Crystal	Space group	System	Functional	Average distance between the defect Be atom and 2 neighboring O atoms [Å]	O–O bond length at the defect [Å]	Total spin magnetic moment [Bohr magnetons]
β-gallium sesquioxide	C2/m	complex of Ca replacing Ga and Be replacing Ga, C1-symmetry pair on gallium sites with coordination numbers 6 and 4, Q = 0 e	r2SCAN meta-GGA	1.570	1.509	0